Calculated properties

| formula | symmetry | case | functional | longitudinal modulus, as AMSET was given it [GPa] |
|---|---|---|---|---|
| rhombohedral lead platinum selenide PbPtSe₃ | #148 | - | strained cells' stresses (r2SCAN+rVV10) | 74 |
| rhombohedral Sn₂SbTe₂ | #160 | temperature: 300, bands: hse06, carriers: electrons, doping: 19 | strained cells' stresses (r2SCAN+rVV10) | 67 |
| tetragonal BiThNSe₂ | #129 | temperature: 600, bands: hse06, carriers: electrons, doping: 19 | strained cells' stresses (r2SCAN+rVV10) | 97 |
| stannite Cu2HgGeS4 | I-42m | - | strained cells' stresses (r2SCAN) | 115 |
| triclinic gallium selenide GaSe₃ | #2 | temperature: 900, bands: hse06, carriers: holes, doping: 19 | strained cells' stresses (r2SCAN+rVV10) | 27 |
| rhombohedral zinc tin telluride ZnSnTe₂ | #160 | temperature: 600, bands: hse06, carriers: holes, doping: 19 | strained cells' stresses (r2SCAN+rVV10) | 59 |
| HgAl2GeAs4 | I-42m | temperature: 600, bands: hse06, carriers: electrons, doping: 19 | strained cells' stresses (r2SCAN) | 120 |
| triclinic tungsten rhenium telluride WRe₂Te₄ | #2 | temperature: 600, bands: hse06, carriers: electrons, doping: 19 | strained cells' stresses (r2SCAN+rVV10) | 93 |
| orthorhombic radium gallium nitride Ra₃GaN₃ | #62 | temperature: 900, bands: hse06, carriers: electrons, doping: 19 | strained cells' stresses (r2SCAN) | 50 |
| AuAlTe2 | I-42d | temperature: 600, bands: hse06, carriers: holes, doping: 19 | strained cells' stresses (r2SCAN+rVV10) | 86 |
| rhombohedral stannous telluride | - | temperature: 300, bands: hse06, carriers: holes, doping: 19 | strained cells' stresses (r2SCAN) | 58 |
| SrO2 | Cmce | temperature: 600, bands: hse06, carriers: electrons, doping: 21 | strained cells' stresses (r2SCAN) | 152 |